First-principles data

## C12A7 electride (C12A7:e-), at 300 K
r2SCAN meta-GGA results
cubic force at classical thermal amplitudes (% of harmonic): 16
four-phonon percentage of the total scattering rate of heat-carrying phonons: 3
percentage contribution of tunneling to thermal conductivity: 18